According to PET-MAD-S 1.6 (machine-learned potential), a Li atom occupying an Au lattice site (Li_{Au}) in tetragonal Al₅AuW₂ in No. 123 (1 out of 4) has a ΔE_sub of -0.65 eV. At the DFT (PBEsol) level, a neutral Se vacancy defect (Vac_{Se}) (site 3 of 3) in trigonal Cd₂SSe in No. 156 (36-atom cell, μ_i = μ_i(pure element)) shows a defect formation energy of 2.62 eV. According to DFT-LDA, a 2D slab of rhombohedral BiSnSbS₄ in No. 160 (2-layer) has a cleavage energy of 0.28 J m-2. At the DFT-LDA level, a 2D slab of 2H-WTe₂ (3-layer) shows a cleavage energy of 0.36 J m-2.